First-principles data

Task: estimate the HSE06 result for Mg11SnAs8 (P-3m1).
Answer: calculated electronic band gap 1.17 eV

When ZnO (P63mc) is measured, the band gap is 3.3 eV (298 K).
Q: What does DD-RSH-CAM with spin-orbit coupling give for rock-salt ZnO?
A: The calculated electronic band gap is 3.88 eV.